DFT results

Q: What does PBEsol on HSE06 geometries give for Sc on Al's site next to Ti on Al's site in wurtzite AlN (P63mc) (charge 0, spin 1/2, about Cs symmetry, nucleus: Al with 4 N at 1.87 to 1.90 Å, 3.16 Å from the atom with the most spin, mean of 2 alike) (remark: the isotropic part lacks core polarization)?
A: The a_iso(²⁷Al) is 15.2 MHz and the ²⁷Al anisotropic hyperfine constant b (A∥ = a + 2b) is 1.06 MHz.

Q: What does r²SCAN on HSE06 geometries give for a C–Mg defect pair (C_Al–Mg_Al) in α-Al₂O₃ (charge +3, spin 3/2, about C1 symmetry, nucleus: Al with 6 O at 1.83 to 2.02 Å, 2.02 Å from the atom with the most spin) (remark: the ground state is unsure; the isotropic part lacks core polarization)?
A: The a_iso(²⁷Al) is -10.9 MHz and the ²⁷Al anisotropic hyperfine constant b (A∥ = a + 2b) is -0.14 MHz.